1. Ga2Al2AsSb3 (P3m1, no. 156): r2SCAN meta-GGA V/N 27.7 Å³ per atom
2. GaAlB2As4 (Amm2, no. 38): PET-OMAD-S (machine-learned potential) V/N 17.9 Å³ per atom